First-principles data

With r²SCAN, we obtain for a (1 1 2)-oriented surface of Zr6Os2Ir (I4/mmm) a surface energy of 1.84 J/m2.

With HSE, we obtain for RbCeCuSe3 (Cmcm) a theoretical band gap of 1.64 eV.

Calculations on ordered Hf0.75Zr0.25B (Pmm2) (spin-orbit: if heavy) with the Boltzmann equation for a metal (r2SCAN, scaled by Ziman's formula, with PBEsol's spin-orbit correction) yield a phonon-limited resistivity at 77 K by Ziman's formula in r2SCAN, with any correction for spin-orbit coupling of 2.17 μΩ cm.

With an optimally tuned hybrid (PBE-based), we obtain for 2H-carborundum a theoretical excess of the least direct gap over the band gap, by the optimally tuned hybrid of 1.90 eV, a tuned share of exact exchange at short range of 25.0 % and a spread of the Wannier function that it's tuned on of 1.99 Å².

With r2SCAN+rVV10, we obtain for Rh2Si3Se3 (R-3) a density of 5.91 g/cm³, an energy above competing phases of 57 meV/atom and a cohesive energy of 4.88 eV/atom.

With r²SCAN, we obtain for the (101) surface of BeGaBO4 (I-4) (remark: may be polar) a surface energy of 1.03 J/m2.

With r2SCAN+rVV10, we obtain for ordered Hg0.5Zn0.5As2 (P41) a density of 6.31 g/cm³, an energy above competing phases of 43 meV/atom and a cohesive energy of 2.50 eV/atom.

With ensemble Monte Carlo (on r2SCAN's valleys corrected by HSE06), we obtain for ordered Mg0.5Zn0.5S (R3m) a mean velocity of electrons over their first 50 nm at 100 kV/cm of 1.72 10⁷ cm/s and a drift velocity of electrons at 100 kV/cm of 1.89 10⁷ cm/s.

Calculations on Li7AlGe2P6 (P1) with r2SCANh yield a density of 2.41 g/cm³ and an energy above competing phases of 61 meV/atom.

With r²SCAN, we obtain for KTaO2 (R3m) a shear modulus of 97 GPa and a Young's modulus of 243 GPa.

Calculations on a (1 1 0)-oriented surface of FeAl3N4 (P-43m) with r²SCAN yield a surface energy of 2.22 J/m2.

With r²SCAN, we obtain for YTiOF5 (I4mm) a formation energy of -3.94 eV/atom.

With r2SCAN+rVV10, we obtain for ordered Ge0.5Si0.5S2 (P-4m2) a bulk modulus of 36 GPa.

With r²SCAN, we obtain for a (1 0 7)-oriented surface of Pd5Cd2In2 (I4/mmm) a surface energy of 1.15 J/m2.

Calculations on Sc4S3 (R-3m) (spin-orbit: if heavy) with isotropic Eliashberg theory in r2SCAN yield a superconducting temperature by isotropic Eliashberg theory of 0.1 K.

With r2SCAN+U, we obtain for TlCuO (C2/c) (temperature: 300) a lattice thermal conductivity along c at 300 K by the Boltzmann equation in r2SCAN+U of 0.33 W/(m K).

Calculations on V2Co3Sn2 (P-4m2) with r²SCAN yield a largest atomic moment of 1.47 μB, a magnetisation of 0.34 T, a size of the spin polarisation at Fermi level of 100 % and a lead of parallel spins over the best other order of 31 meV per magnetic atom.

Calculations on a (2 1 1)-oriented surface of rock-salt lead polonide with r2SCAN+rVV10 yield a surface energy of 0.45 J/m2.

Calculations on Tl2Ti2O7 (P21/m) with r²SCAN yield a theoretical least direct gap of 0.69 eV.

With r²SCAN, we obtain for Sn6GeAs7 (R-3) a shear modulus of 45 GPa and a Young's modulus of 112 GPa.

Calculations on ordered RuGa0.5Al0.5 (Fm-3m) with r2SCAN+rVV10 yield a bulk modulus of 231 GPa.

With r²SCAN, we obtain for TiCo4Be3 (Im-3m) (spin-orbit: if heavy) a phonon-limited resistivity at 300 K along the best direction in r2SCAN, with any correction for spin-orbit coupling of 8.27 μΩ cm, a ratio of the highest to the lowest resistivity by direction in r2SCAN, with any correction for spin-orbit coupling of 1.00, a phonon-limited resistivity at 77 K by Ziman's formula of 0.81 μΩ cm, a rise of the phonon-limited resistivity with temperature at 300 K in r2SCAN, with any correction for spin-orbit coupling of 0.406 % per K, a Drude lifetime of the electrons at 300 K in r2SCAN, with any correction for spin-orbit coupling of 30.0 fs and a plasma energy in r2SCAN, with any correction for spin-orbit coupling of 4.44 eV.

Calculations on MgNiO2 (R-3m) (temperature: 300) with r2SCAN+U yield a share of the heat-carrying phonons' scattering that is by four-phonon collisions at 300 K by the Boltzmann equation in r2SCAN+U of 5.7 %, a free path beyond which half of the heat is carried at 300 K by the Boltzmann equation in r2SCAN+U of 31.2 nm and a rise in the lattice thermal conductivity in r2SCAN+U at 300 K with one isotope of each element of 5.4 %.

With HSE, we obtain for TaSbO5 (Cc) a magnetic moment of 0.00 μB/atom.

With r2SCAN+rVV10, we obtain for thallium gallium ditelluride (I4/mcm) a shear modulus of 17 GPa and a Young's modulus of 43 GPa.

With r2SCAN+rVV10, we obtain for Na2MgSiS4 (I-42m) a magnetic moment of 0.00 μB/atom.

Calculations on KRhTe2 (R-3m) with r2SCAN+rVV10 yield a density of 5.96 g/cm³, an energy above competing phases of 16 meV/atom and a cohesive energy of 3.64 eV/atom.

With r2SCAN+U, we obtain for CsCoMn2O6 (P-31m) (remark: the magnetic order is undecided) a largest atomic moment of 2.67 μB, a magnetisation of 0.47 T and a lead of parallel spins over the best other order of 0.0 meV per magnetic atom.

With r²SCAN, we obtain for PbLaBi3Nb2O11Te (C2/m) a density of 8.01 g/cm³, an energy above competing phases of 12 meV/atom, a cohesive energy of 5.35 eV/atom and a states at Fermi level of 0.07 per eV per atom.

With r2SCAN+rVV10, we obtain for CaMgSe2 (R-3m) a bulk modulus of 60 GPa.

With r2SCAN+U, we obtain for a (0 0 1)-oriented surface of CaMn4O5 (I4/m) a surface energy of 0.74 J/m2.

Calculations on Si7Se12S2 (I-4) with HSE06, of the electrons alone, at long wavelengths yield a refractive index of 1.715 and a birefringence of 0.188.